1. a Ga vacancy with added 2 H near the interface of amorphous SiO2 on amorphous InGaZnO4, 2.6 Å into the amorphous InGaZnO4 from interface 1: r2SCAN (remark: one site in one model; one charge is only metastable; the glass itself may hold the carrier; includes a wider rearrangement of the stack; an unsure charge correction; the same calculation in HSE06 missed its lab check) transition level above valence band of amorphous InGaZnO4 (+4/+1) -0.16 eV
2. Mg replacing Ga, plus added H, near the interface of an amorphous Al2O3 layer on amorphous InGaZnO4, depth in a-InGaZnO4 = 2.3 Å, relative to interface 1: r2SCAN (remark: one site in one model; includes a wider rearrangement of the stack; the same calculation in HSE06 missed its lab check) transition level above valence band of amorphous InGaZnO4 (+2/0) 0.28 eV
3. oxygen vacancy (V_O) close to the interface between amorphous HfO2 and amorphous InGaZnO4, a-InGaZnO4 side, 1.4 Å from interface 1, local coordination 1 Ga + 2 Zn: HISS (remark: one site in one model; one charge is only metastable; the glass itself may hold the carrier; includes a wider rearrangement of the stack; the carrier is trapped on other atoms nearby; not converged with the cell's size; a lower structure may be missing; the same calculation in HSE06 missed its lab check) transition level above valence band of amorphous InGaZnO4 (+2/+1) 4.01 eV, transition level above valence band of amorphous InGaZnO4 (+2/0) 3.60 eV